## H3LiOS in C2/m, monoclinic
HSE06+D3 results
harmonic mean of the directional hole effective masses: 1.581 m_0

## K2TlCl3 in Immm
rVV10+SOC results
remark: doubtful
harmonic mean of the directional hole effective masses: 0.914 m_0

## Cs2Tl3Cl5 in C2/m
SG4 results
harmonic mean of the directional hole effective masses: 2.470 m_0

## As2BaCdSr in Cmc2_1, orthorhombic
r2SCAN+D3(BJ)-ATM results
harmonic mean of the directional hole effective masses: 0.292 m_0

## InN4Sc2Y in P2/m, monoclinic
r2SCAN results
harmonic mean of the directional hole effective masses: 0.445 m_0

## BaSn2Te3 in P-3m1, trigonal
OFR2 results
harmonic mean of the directional hole effective masses: 0.184 m_0

## Cl4OS3U2 in R3m, rhombohedral
r2SCAN+D3(BJ) results
remark: doubtful
harmonic mean of the directional hole effective masses: 3.953 m_0

## AuBa2P in R-3m, rhombohedral
WC results
remark: doubtful
harmonic mean of the directional hole effective masses: 1.056 m_0

## Sr2AlBiO6 in I4/m
PBEsol results
remark: doubtful
harmonic mean of the directional hole effective masses: 1.664 m_0

## K2Al2As2O in P-1
PBEsol results
remark: doubtful
harmonic mean of the directional hole effective masses: 0.416 m_0

## CsH5KN in Cm, monoclinic
PBEsol results
remark: doubtful
harmonic mean of the directional hole effective masses: 6.532 m_0

## Li3BiO4 in I-43m
SCAN results
remark: doubtful
harmonic mean of the directional hole effective masses: 2.389 m_0